Mo16GdO44 (R-3, rhombohedral), neutral vacant O site (Va_O), oxygen-rich environment
functional: r²SCAN
defect formation energy: 4.40 eV

WInO4 (Cmmm, orthorhombic)
functional: r²SCAN+rVV10
G: 90 GPa
Young's modulus: 238 GPa